Computed values

According to PBE0-D3(BJ), the gas-phase reaction BH2(NH2) → BH2 + NH2 (remark: not checked against measurements) has a reaction enthalpy for bond cleavage at 298 K of 584.8 kJ/mol and a reaction entropy at 298 K and 1 bar of 160 J/(mol K).
At the CCSD(T)//ωB97X-D3(BJ) level, the gas-phase dissociative ionization e⁻ + IrI(CO) → Ir(CO) + I⁺ + 2 e⁻ (remark: not checked against measurements; includes a large, rough spin-orbit shift; a ground state's spin is unsure) shows an Eth (thermochemical, 0 K) of 12.44 eV.
According to r²SCAN+rVV10, a substrate-free HfO2 film with a thickness of 8 cation layers, cut parallel to the (001) plane of the polar Pca21 crystal (polar axis ∥ c, 2 (O → 2 F)/26 Å² on each face, +/− faces defined by as-cut P) (remark: not checked against measurements; the film left that phase as it relaxed, and what it became depends on the search; the k-mesh can miss a band edge) has an IP of the P+ surface of 7.76 eV, an ionisation potential at the negatively polarised face of 7.76 eV, a P+ surface electron affinity of 3.15 eV, an electron affinity of the negative polar surface of 3.15 eV and a calculated VBM–CBM gap (counting any surface states) of 4.6 eV.
At the harmonic transition-state theory on r²SCAN+rVV10//rev-vdW-DF2 level, the reaction Ru(EtCp)* + H* → Ru* + EtCpH* on Ru(0001) (EtCpH: 1-ethylcyclopentadiene) (remark: the same calculation in rev-vdW-DF2 missed its lab check on barriers; the saddle has no imaginary mode on a rigid slab; the saddle is only one stage's, and another may be higher; DFT didn't follow the whole path) shows a log₁₀(k1/s⁻¹), forward step, per site with θ = 1 for each adsorbed reactant, T = 200 °C of -7.0, a log₁₀(k1/s⁻¹), forward step, per site with θ = 1 for each adsorbed reactant, T = 300 °C of -3.8, a log₁₀(k1/s⁻¹), forward step, per site with θ = 1 for each adsorbed reactant, T = 400 °C of -1.6 and a log₁₀(k_−1/s⁻¹), reverse step, per site with θ = 1 for each reacting adsorbate, T = 300 °C of 4.4.
At the DFT (r2SCAN) level, the fcc Rh(111)/Cl (3.6 atoms/nm²)/fcc Rh(111) interface (from bottom to top, no twist between close-packed directions, aligned leads) (remark: an idealized interface) shows a σ_Bader(Cl) of -1.4 e/nm².
According to PBEsol ΔSCF on r²SCAN+rVV10 geometries, a surface Zn atom (bonded to 3 O, and to O of the adsorbate; 1.6 Å below the adsorbate-free surface's top heavy atom) beside intact adsorbed iPrOH on bare non-crystalline InGaZnO4 (surface concentration Γ = 0.86 nm⁻²) (remark: its lab check passed, but had no case like this; one small patch, and a learned potential made the glass) has a Zn 2p3/2 CLS relative to the substrate component of 0.31 eV.
At the r²SCAN+rVV10//rev-vdW-DF2 level, the reaction Cu(dmap)* → Cu* + dmap* on Cu(111) (dmap: 1-dimethylamino-2-propoxide) (remark: this method puts whole depositions too far uphill) shows a reaction energy for separately adsorbed reactants and products of 0.29 eV.
At the r²SCAN + Boltzmann transport with a constant mean free path level, SrHg (space group No. 221) (structure optimized with r2SCAN) (remark: not checked against measurements) shows a transverse orbital magnetoresistance Δρ/ρ at Bλ = 100 T nm (averaged over three axes) of 1.3 %, a transverse orbital magnetoresistance Δρ/ρ at Bλ = 1000 T nm (averaged over three axes) of 31 %, a longitudinal Lorentz-force magnetoresistance Δρ/ρ0 (three-axis mean, B × mean free path = 100 T nm) of 0.40 % and a longitudinal Lorentz-force magnetoresistance Δρ/ρ0 (three-axis mean, B × mean free path = 1000 T nm) of 8.3 %.
According to transition-state theory on r²SCAN+rVV10, the reaction C4H12NSi* + H2O → C4H13NOSi + H* at a full inhibitor layer of bis(dimethylamino)dimethylsilane (bound by SiMe2(NMe2)2 + H* → SiC4H12N* + C2H7N; 2.0 per nm²) on amorphous TiO2 with 4.1 OH per 100 Å² of surface (1.46 nm² slab cell, gas phase at 10 Pa) (remark: this method missed its lab check on layers' densities and losses; one patch of a glass that a learned potential made; the loss may only thin the layer; with estimated vibrations) has a lg(r_net / s⁻¹) per site, competing pathways excluded, T = 150 °C of -5.2, a lg(r_net / s⁻¹) per site, competing pathways excluded, T = 250 °C of -4.3, a lg(r_net / s⁻¹) per site, competing pathways excluded, T = 350 °C of -3.7 and a lg(r_net / s⁻¹) per site, competing pathways excluded, T = 450 °C of -3.2.
According to ωB97M-V//ωB97X-D3(BJ), the gas-phase oxygen transfer MoO2Cl2 + CO → MoOCl2 + CO2 (remark: this method missed its lab check on activation energies) has a ΔH‡(298 K) relative to separated reactants on the triplet surface of 252.1 kJ/mol.
According to DD-PBE0, H_i defect in amorphous In-Ga-Zn oxide, cation ratio In:Ga:Zn = 1:1:4 (N = 156 atoms, sample 3, EF − E_CBM = 0, with respect to ½H2) (remark: a learned potential made the glass; the activation energy is too high, to judge by measurements) has an E_form,min + E_mig (long-range), charge +1 of 0.68 eV.
At the hybrid DFT (HSE06) level, interstitial silver in GaN (charge-state-specific ground-state geometry) (remark: not checked against measurements) shows a Fermi level above EV at which the stable charge state changes between +2 and +1, for a hydrostatic volume change of -1.5% of 0.227 eV, a Fermi level above EV at which the stable charge state changes between +2 and +1, for a hydrostatic volume change of +1.5% of 0.260 eV, a defect level E(+2/+1) − Ev, (001) biaxial strain of -2% of 0.100 eV, a defect level E(+2/+1) − Ev, (001) biaxial strain of +2% of 0.231 eV, a thermodynamic transition level (+2/+1) relative to the valence band maximum, uniaxial stress along [100] giving -1% strain, energetically preferred orientation of 0.179 eV and a thermodynamic transition level (+2/+1) relative to the valence band maximum, uniaxial stress along [100] giving +1% strain, energetically preferred orientation of 0.228 eV.